First-principles data

Crystal, Symmetry, Case, Theory, Remark, Result
AlCo, "Pm3̄m, cubic", "cobalt atoms randomly occupying aluminum lattice sites, 6.1 per 100 lattice sites, i.e. 12% of the Al sublattice, ferromagnetic initialization", DFT (PBEsol), -, ρ_calc 6.68 g/cc; volume change relative to the perfect crystal with the same number of lattice sites (uncertainty at least 0.5 percentage points) -0.5 %
solid Cu2(C10H21N2O)2 (C10H21N2O has SMILES CC(C)N=C([N-]C(C)C)OC(C)C), -, "type: molecular crystal, space group: P21/c, Z (primitive): 4, model: ordered (actual crystal disordered)", rev-vdW-DF2, -, D_calc 1.347 g/cc; unique-axis cell parameter 10.314 Å
"Al₀.₇₅Sc₀.₂₅N (wurtzite), La content 8.33% of cation sites", -, "σ = 0, single SQS configuration, Al₃₂Sc₁₂La₄N₄₈", r²SCAN+rVV10, -, mass density ρ 3.809 g/cc; effective polar phonon frequency normal to the c axis 551 cm⁻¹; effective polar phonon frequency (∥ c) 446 cm⁻¹
Al₃Ni₂, "P3̄m1, trigonal", "nickel atoms randomly occupying aluminum lattice sites, defect-to-lattice-site ratio 3.0:100, corresponding to 5% of the aluminum positions", DFT (PBEsol), -, ρ_calc 5.04 g/cc; volume change relative to the perfect crystal with the same number of lattice sites (uncertainty at least 0.5 percentage points) -0.5 %
Mg-doped monoclinic ZrO₂ (P21/c) with Mg on 3.12% of cation sites and charge-compensating vacancies on 1.56% of O sites, -, "epitaxial constraint: polar phase (001), biaxial strain +1%, orientation of lowest energy for this phase, 1 SQS, Zr₃₁MgO₆₃", r²SCAN+rVV10, -, mass density ρ 5.695 g/cc; effective IR-active phonon frequency 340 cm⁻¹
solid Co(C8H5F3NO)3 (C8H5F3NO has SMILES [O-]C(=Cc1ccccn1)C(F)(F)F), -, "molecular solid, P21/c, 4 f.u. per primitive cell", rev-vdW-DF2, -, D_calc 1.736 g/cc; unique-axis cell parameter 13.660 Å
wurtzite AlN co-doped with Mg (8.33% of cation sites) and Si (8.33% of cation sites), -, "(0001) growth plane, +3% biaxial strain, disorder represented by a single quasi-random Al₄₀Mg₄Si₄N₄₈ supercell", r²SCAN+rVV10, -, mass density ρ 3.127 g/cc; effective polar phonon frequency normal to the c axis 611 cm⁻¹; effective polar phonon frequency (∥ c) 577 cm⁻¹
polar orthorhombic (Pca21) HfO2 with Gd on 6.25% of the cation sites and compensating vacancies on 1.56% of the O sites, -, "(111) film at +3% biaxial strain, one quasi-random Hf30Gd2O63 cell", r²SCAN+rVV10, -, mass density ρ 9.988 g/cc; effective IR-active phonon frequency 256 cm⁻¹
monoclinic (P21/c) ZrO2 with La on 6.25% of the cation sites and compensating vacancies on 1.56% of the O sites, -, "clamped to the polar phase's (001) plane at -3% biaxial strain, in its own lowest orientation, one quasi-random Zr30La2O63 cell", r²SCAN+rVV10, -, mass density ρ 6.128 g/cc; effective IR-active phonon frequency 356 cm⁻¹
polar orthorhombic (Pca21) ZrO2 with Be on 3.12% of the cation sites and compensating vacancies on 1.56% of the O sites, -, "(001) film at 0% biaxial strain, one quasi-random Zr31BeO63 cell", r²SCAN+rVV10, -, mass density ρ 5.879 g/cc; effective IR-active phonon frequency 294 cm⁻¹
wurtzite GaN co-doped with Mg (8.33% of cation sites) and Zr (8.33% of cation sites), -, "(0001) growth plane, 0% biaxial strain, disorder represented by a single quasi-random Ga₄₀Mg₄Zr₄N₄₈ supercell", r²SCAN+rVV10, -, mass density ρ 5.778 g/cc; effective polar phonon frequency normal to the c axis 541 cm⁻¹; effective polar phonon frequency (∥ c) 480 cm⁻¹
solid Zn(C12H27N2Si)(Et) (C12H27N2Si has SMILES CC(C)(C)[N-][Si](C)(C)CN1CCCCC1), -, "molecular solid, P1̄, 2 f.u. per primitive cell", rev-vdW-DF2, -, D_calc 1.265 g/cc
polar orthorhombic (Pca21) Hf0.5Zr0.5O2, -, "(011) film at +3% biaxial strain, one quasi-random Hf16Zr16O64 cell", r²SCAN+rVV10, -, mass density ρ 7.969 g/cc; effective IR-active phonon frequency 274 cm⁻¹
tetragonal ZrO₂ in P42/nmc with La at 3.12% and Gd at 3.12% of the cation sites and O vacancies at 1.56% of the O sites for charge neutrality, -, "σ = 0, single SQS configuration, Zr₃₀LaGdO₆₃", r²SCAN+rVV10, -, mass density ρ 6.160 g/cc; effective IR-active phonon frequency 210 cm⁻¹
solid Al(NMe3)2Cl3, -, "molecular crystal, orthorhombic, sp. gr. Pnma, 4 f.u. per unit cell", rev-vdW-DF2, -, D_calc 1.393 g/cc; shortest of the three unit-cell edge lengths 9.420 Å; intermediate lattice parameter 9.914 Å; length of the longest crystallographic axis 12.845 Å
tetragonal polymorph of ZrO₂ (P42/nmc) with cerium replacing 6.25% of the host cations, -, "epitaxial constraint: polar phase (111), biaxial strain +2%, orientation of lowest energy for this phase, 1 SQS, Zr₃₀Ce₂O₆₄", r²SCAN+rVV10, -, mass density ρ 6.035 g/cc; effective IR-active phonon frequency 177 cm⁻¹
polar orthorhombic ZrO₂ (space group 29) with cation-site Al at 6.25% and compensating O vacancies on 1.56% of the O sublattice, -, "(111) growth plane, +2% biaxial strain, disorder represented by a single quasi-random Zr₃₀Al₂O₆₃ supercell", r²SCAN+rVV10, the polar phase is strongly distorted, mass density ρ 5.763 g/cc; effective IR-active phonon frequency 273 cm⁻¹
"ZrO₂ (polar orthorhombic, No. 29) doped with Gd on 6.25% of cation sites and F on 3.12% of anion sites", -, "σ = 0, single SQS configuration, Zr₃₀Gd₂O₆₂F₂", r²SCAN+rVV10, -, mass density ρ 6.153 g/cc; effective IR-active phonon frequency 300 cm⁻¹
monoclinic (P21/c) HfO2 with La on 6.25% of the cation sites and Nb on 6.25% of the cation sites, -, "clamped to the polar phase's (001) plane at 0% biaxial strain, in its own lowest orientation, one quasi-random Hf28La2Nb2O64 cell", r²SCAN+rVV10, -, mass density ρ 9.718 g/cc; effective IR-active phonon frequency 330 cm⁻¹
polar orthorhombic ZrO₂ (space group 29) with cation-site Er at 6.25% and compensating O vacancies on 1.56% of the O sublattice, -, "(001) growth plane, +2% biaxial strain, disorder represented by a single quasi-random Zr₃₀Er₂O₆₃ supercell", r²SCAN+rVV10, -, mass density ρ 6.015 g/cc; effective IR-active phonon frequency 279 cm⁻¹
Sc-doped monoclinic HfO₂ (P21/c) with Sc on 6.25% of cation sites and charge-compensating vacancies on 1.56% of O sites, -, "epitaxial constraint: polar phase (111), biaxial strain -2%, orientation of lowest energy for this phase, 1 SQS, Hf₃₀Sc₂O₆₃", r²SCAN+rVV10, the monoclinic phase is strongly distorted, mass density ρ 9.830 g/cc; effective IR-active phonon frequency 310 cm⁻¹
tetragonal polymorph of ZrO₂ (P42/nmc) with germanium replacing 6.25% of the host cations, -, "epitaxial constraint: polar phase (001), biaxial strain +1%, orientation of lowest energy for this phase, 1 SQS, Zr₃₀Ge₂O₆₄", r²SCAN+rVV10, "the tetragonal cell is distorted, and is tetragonal only on average", mass density ρ 5.904 g/cc; effective IR-active phonon frequency 248 cm⁻¹
IrSi, "Pnma, orthorhombic", "O atoms randomly occupying interstitial sites, c = 12.0/100 per lattice site", DFT (PBEsol), "a cell changed shape, which a film might not allow", ρ_calc 12.0 g/cc; volume change relative to the perfect crystal with the same number of lattice sites (uncertainty at least 0.5 percentage points) 10.6 %
solid C2H4Cl6Si2 (SMILES Cl[Si](Cl)(Cl)CC[Si](Cl)(Cl)Cl), -, "molecular solid, P21/c, 2 f.u. per primitive cell", rev-vdW-DF2, -, D_calc 1.840 g/cc; unique-axis cell parameter 9.369 Å; lowest optical phonon frequency at Γ 35 cm⁻¹